First-principles data

We ran r2SCAN, over all directions on CdGa2Se2 [R-3m, no. 166] and found that its electron effective mass is 0.19 electron masses.
We ran r2SCAN, without spin-orbit coupling, over all directions on PbSn(BO3)2 [R-3, no. 148] and found that its electron effective mass is 0.54 electron masses.
We ran r2SCAN+rVV10 on Sc3RhO6 [R-3] and found that its electron effective mass is 3.24 electron masses.
When CaY2O4 [Fd-3m] is calculated with HSE06 with spin-orbit coupling where it matters, over all directions, the electron effective mass is 0.51 electron masses.
When Ho3ScO6 [R-3] is calculated with HSE06 with spin-orbit coupling where it matters, over all directions (remark: without spin-orbit coupling), the electron effective mass is 0.49 electron masses.
When BN (boron nitride) [P6_3/mmc, no. 194] is calculated with r2SCAN+rVV10, without spin-orbit coupling, over all directions, the electron effective mass is 0.50 electron masses.
We ran r2SCAN, over all directions on AgBiSCl2 [Cmcm, no. 63] and found that its electron effective mass is 0.40 electron masses.
When MgCdSe2 [P-4m2] is calculated with r2SCAN+rVV10, without spin-orbit coupling, over all directions, the electron effective mass is 0.18 electron masses.